Compound & Symmetry & Method & ΔE$_{mix}$ vs. P6/mmm SrAg$_3$Ga$_2$ and P6/mmm SrAg$_3$Al$_2$ [meV/atom] \\
\hline
Ag$_6$Al$_3$GaSr$_2$ & P$\bar{6}$m2 & SCAN+rVV10 & -0.746 \\